Computed values

PdGeAs in F-43m by PBE → formation energy -0.2 eV per atom
ordered Ta0.5Nb0.5C in P3m1 by PET-OMAD-S (machine-learned potential) → formation energy -0.7 eV per atom
AuAl in P21/m by PBE+D4 (remark: doubtful: it includes the strain energy of another functional's geometry) → formation energy -0.4 eV per atom [lab value: AuAl (β): formation enthalpy = -77.4 kJ/mol, or -0.401 eV/atom]
ScPb2NbO6 in Amm2 by r2SCAN → formation energy -2.5 eV per atom
WHfV2O8 in Cmmm by r2SCAN (remark: doubtful: it includes the strain energy of another functional's geometry) → formation energy -2.8 eV per atom
ordered W0.25Mo0.75Se0.25Te1.75 in Pm by r2SCAN+rVV10 → formation energy -0.3 eV per atom
NbTiCSi in P4/mmm by PBE → formation energy -0.2 eV per atom
Pb3Sn3STe5 in Pmmm by PET-OMAD-S (machine-learned potential) → formation energy -0.3 eV per atom
La3Rh2 in R-3 by LDA (remark: doubtful: it includes the strain energy of another functional's geometry) → formation energy -0.6 eV per atom
HfWO4 in P4/mmm by PBEsol → formation energy -2.5 eV per atom
niobium monophosphide in P-6m2 by PBE → formation energy -1.0 eV per atom
LuAlO3 in R3c by PBEsol (remark: doubtful) → formation energy -3.5 eV per atom
CuAlC2O6 in R-3 by revPBE (remark: doubtful: it includes the strain energy of another functional's geometry) → formation energy -1.4 eV per atom
wurtzite carborundum by LAK (remark: doubtful: it includes the strain energy of another functional's geometry) → formation energy -0.3 eV per atom [lab value: SiC (β, cubic, F-43m): formation enthalpy = -65.3 kJ/mol (298 K)]
Na3ClI2 in P-3m1 by PBE → formation energy -1.5 eV per atom
CaAuNiP2 in I-4m2 by BLYP → formation energy -0.5 eV per atom